First-principles data

PBEsol run on rhombohedral Ni3Au2(10-11) surface [R-3m, rhombohedral], 4.7 Å film finished: mean distance to the nearest neighbour = 2.437 Å, distance between the film's outermost nuclei = 3.845 Å, shortest distance between two atoms = 2.347 Å
PBEsol run on Mo3WSi8 [Immm], (010) surface, 3.9 Å film finished: mean distance to the nearest neighbour = 2.486 Å, distance between the film's outermost nuclei = 2.458 Å, shortest distance between two atoms = 2.432 Å
LDA run on alpha-NaFeO2-type SrHfN2(11-20) surface, 9.9 Å film finished: mean distance to the nearest neighbour = 2.184 Å, distance between the film's outermost nuclei = 8.818 Å, shortest distance between two atoms = 2.020 Å
PBEsol run on Li2AgSn2, thin film exposing the (001) face, about 10 Å thick (on the ordered crystal's own axes), with Cd for the outermost Li finished: mean distance to the nearest neighbour = 2.767 Å
PBEsol run on Mg2AsCl [R3m], (11-20) surface, 10.9 Å film finished: mean distance to the nearest neighbour = 2.568 Å, distance between the film's outermost nuclei = 8.046 Å, shortest distance between two atoms = 2.452 Å
PBEsol run on β-Sn(1 1 0) surface, 8.2 Å film finished: mean distance to the nearest neighbour = 2.983 Å, distance between the film's outermost nuclei = 6.227 Å, shortest distance between two atoms = 2.983 Å
PBEsol run on h-MgO(10-10) surface, 15.1 Å film finished: mean distance to the nearest neighbour = 2.000 Å, distance between the film's outermost nuclei = 13.06 Å, shortest distance between two atoms = 1.966 Å
PBE run on rhombohedral BiSb(11-20) surface [R3m, rhombohedral], 9.0 Å film finished: mean distance to the nearest neighbour = 3.012 Å, distance between the film's outermost nuclei = 7.114 Å, shortest distance between two atoms = 3.005 Å
PBEsol run on hexagonal HfZr3(11-20) surface [P-6m2, hexagonal], 6.4 Å film finished: mean distance to the nearest neighbour = 2.961 Å, distance between the film's outermost nuclei = 4.548 Å, shortest distance between two atoms = 2.945 Å
PBE run on SnO2, thin film exposing the (110) face, about 7 Å thick, with Hf for the outermost Sn finished: mean distance to the nearest neighbour = 1.996 Å, height between the outermost atoms = 5.973 Å, distance from a replaced site to the nearest atom of the rest of the film = 1.940 Å
PBE run on face-centered cubic Cu(0 0 1) surface, 14.5 Å film finished: mean distance to the nearest neighbour = 2.550 Å, distance between the film's outermost nuclei = 12.65 Å, shortest distance between two atoms = 2.532 Å
r²SCAN run on SrScSi4 [I-4m2], (100) surface, 4.2 Å film finished: mean distance to the nearest neighbour = 2.532 Å, distance between the film's outermost nuclei = 3.044 Å, shortest distance between two atoms = 2.322 Å
PBEsol run on monoclinic TiPdSi2(0 1 0) surface [P21/m, monoclinic], 3.5 Å film finished: mean distance to the nearest neighbour = 2.454 Å, distance between the film's outermost nuclei = 2.183 Å, shortest distance between two atoms = 2.317 Å
PBE run on rock-salt YS [Fm-3m], (001) surface, 13.8 Å film finished: mean distance to the nearest neighbour = 2.715 Å, distance between the film's outermost nuclei = 11.47 Å, shortest distance between two atoms = 2.640 Å
PBEsol run on monoclinic GeSiN2O(1 0 0) surface [P21, monoclinic], 9.6 Å film finished: mean distance to the nearest neighbour = 1.682 Å, distance between the film's outermost nuclei = 8.072 Å, shortest distance between two atoms = 1.605 Å
PBEsol run on Al2O3, thin film exposing the (100) face, about 12 Å thick, with Sc for the outermost Al finished: mean distance to the nearest neighbour = 1.801 Å, height between the outermost atoms = 9.945 Å, distance from a replaced site to the nearest atom of the rest of the film = 2.021 Å
PBE+D3(BJ) run on orthorhombic AgNO2 [Imm2, orthorhombic], ultrathin sheet, 3 layers finished: mean distance to the nearest neighbour = 1.477 Å, height between the outermost atoms = 9.508 Å, mean spacing of the layers = 3.581 Å
r²SCAN run on Mg3P2 [Pn-3m], (111) surface, 13.9 Å film finished: mean distance to the nearest neighbour = 2.543 Å, distance between the film's outermost nuclei = 11.38 Å, shortest distance between two atoms = 2.448 Å
PBE+D3(BJ) run on monoclinic WVS4 [C2/m, monoclinic], ultrathin sheet, 2 layers finished: mean distance to the nearest neighbour = 2.357 Å, height between the outermost atoms = 8.978 Å, mean spacing of the layers = 5.914 Å
PBEsol run on trigonal CuZnS2(11-20) surface [P3m1, trigonal], 3.7 Å film finished: mean distance to the nearest neighbour = 2.167 Å, distance between the film's outermost nuclei = 2.637 Å, shortest distance between two atoms = 2.131 Å
PBEsol run on Fe2SbAsS2 [P-1], (001) surface, 10.8 Å film (remark: doubtful) finished: mean distance to the nearest neighbour = 2.227 Å, distance between the film's outermost nuclei = 9.358 Å, shortest distance between two atoms = 2.089 Å
PBE+D3(BJ) run on monoclinic In3GaSe4 [Cm, monoclinic], ultrathin sheet, 1 layer finished: mean distance to the nearest neighbour = 2.589 Å, height between the outermost atoms = 5.375 Å, lattice constant a = 3.957 Å, lattice constant b = 6.867 Å
PBEsol run on VCrCl6, ultrathin sheet finished: mean distance to the nearest neighbour = 2.329 Å, height between the outermost atoms = 2.665 Å, lattice constant a = 5.983 Å, mean distance from Cr to its 6 nearest neighbours = 2.326 Å, mean distance from V to its 6 nearest neighbours = 2.350 Å
rev-vdW-DF2 run on 2H-WS2 [P63/mmc], sheet, 2 layers finished: mean distance to the nearest neighbour = 2.417 Å, height between the outermost atoms = 9.386 Å, mean spacing of the layers = 6.230 Å
PBE+D3(BJ) run on SnSSe [P63mc], sheet, 1 layer finished: mean distance to the nearest neighbour = 2.638 Å, height between the outermost atoms = 3.082 Å, lattice constant a = 3.739 Å
PBEsol run on tetragonal KLaTi2O6(1 0 0) surface [I-42m, tetragonal], 5.5 Å film finished: mean distance to the nearest neighbour = 1.968 Å, distance between the film's outermost nuclei = 4.594 Å, shortest distance between two atoms = 1.768 Å
PBEsol run on sphalerite ZnTe(1 1 0) surface, 12.9 Å film finished: mean distance to the nearest neighbour = 2.591 Å, distance between the film's outermost nuclei = 11.13 Å, shortest distance between two atoms = 2.570 Å
PBE run on orthorhombic SrZrO3(0 0 1) surface [Pnma, orthorhombic], 5.8 Å film finished: mean distance to the nearest neighbour = 2.099 Å, distance between the film's outermost nuclei = 4.780 Å, shortest distance between two atoms = 1.946 Å
PBEsol run on hexagonal Cr2SbTe(11-20) surface [P-6m2, hexagonal], 6.0 Å film finished: mean distance to the nearest neighbour = 2.658 Å, distance between the film's outermost nuclei = 4.204 Å, shortest distance between two atoms = 2.631 Å
LDA run on trigonal Cd2SeTe(11-20) surface [P3m1, trigonal], 6.6 Å film finished: mean distance to the nearest neighbour = 2.610 Å, distance between the film's outermost nuclei = 4.950 Å, shortest distance between two atoms = 2.542 Å
PBEsol run on tetragonal ZrAl3(1 0 0) surface, 6.0 Å film finished: mean distance to the nearest neighbour = 2.818 Å, distance between the film's outermost nuclei = 4.168 Å, shortest distance between two atoms = 2.787 Å
PBEsol run on orthorhombic NiAl3(0 1 0) surface [Pnma, orthorhombic], 3.7 Å film finished: mean distance to the nearest neighbour = 2.408 Å, distance between the film's outermost nuclei = 2.777 Å, shortest distance between two atoms = 2.388 Å